DFT results

Compound, Space group, Case, Method, Typical distance from Pd to the nearest Pd [Å], Typical distance from Pd to the nearest Cu [Å], Typical distance from Pd to the nearest Al [Å], Typical distance from Cu to the nearest Cu [Å], Typical distance from Cu to the nearest Al [Å], Typical distance from Al to the nearest Al [Å]
Al₂Cu, I4/mcm, "randomly placed Pd atoms on Cu sites, 11.9 per 100 lattice sites, or 36% of the Cu sites", PBEsol, 3.73, 2.49, 2.57, 2.40, 2.54, 2.71